First-principles data

When HoIr2Sn2 in No. 139 is calculated with MACE-MPA-0 (machine-learned potential), the volume is 21 Å³/atom.
When SrPbCrNbO6 in No. 216 is calculated with GGA-PBE, the mean electron mass is 0.60 m_e.
We ran r²SCAN on rock-salt ZrC in Fm-3m (remark: without LO-TO splitting) and found that its top optical phonon is 406 cm-1. Measurements on it find a zone-centre TO phonon of 13 THz (zone-centre optical mode, TO and LO not distinguished).
When a sheet of Hf3TaS3Se5 (+2% biaxial strain in its plane) is calculated with revPBE, the work function is 4.9 eV.